orthorhombic HfO₂ (hafnium oxide) [#29], fluorine dopant on an oxygen site complexed with a fluorine dopant on an oxygen site (F_O–F_O), charge +1, spin 1/2, on the O site with 3 Hf at a mean 2.10 Å and the O site with 3 Hf at a mean 2.10 Å, about C1 symmetry, nucleus: Hf with 7 O at 2.06 to 2.23 Å, 3.33 Å from the atom with the most spin
functional: HSE06
remark: this charge is never the stable one; the electron may be partly the host's own
net spin on the atom (in its Voronoi cell): 0.063 electrons
net p spin on the atom (in its PAW sphere): 0.001 electrons
net d spin on the atom (in its PAW sphere): 0.051 electrons

4H-SiC, phosphorus dopant on a silicon site complexed with a boron dopant on a carbon site (P_Si–B_C), 4H polytype, charge +1, spin 1/2, on the quasi-cubic site of C and the quasi-cubic site of Si, about C1 symmetry, nucleus: Si with 3 C at 1.87 to 1.91 Å and 1 B at 2.00 Å, 2.0 Å from the atom with the most spin
functional: PBEsol on HSE06 geometries
net spin on the atom (in its Voronoi cell): 0.042 electrons

HfZrO4 [Pc], N on O's site next to Y on Hf's site, polar orthorhombic phase, Hf and Zr in alternate (001) planes, charge +3, spin 1/2, on the O site with 2 Hf and 1 Zr at a mean 2.11 Å, about C1 symmetry, nucleus: Hf with 7 O at 2.07 to 2.34 Å, 3.19 Å from the atom with the most spin
functional: DD-PBE0 on HSE06 geometries
net spin on the atom (in its Voronoi cell): 0.008 electrons

c-Si, iron interstitial defect complexed with a substitutional gold dopant (Feᵢ–Au_Si), charge +1, spin 1, about Cs symmetry, nucleus: Si with 3 Si at 2.36 to 2.38 Å, 1 Au at 2.49 Å and 1 Fe at 2.57 Å, 2.57 Å from the atom with the most spin, mean of 2 alike
functional: PBEsol on HSE06 geometries
remark: another electronic state than HSE06's; may be spin-contaminated
net spin on the atom (in its Voronoi cell): -0.008 electrons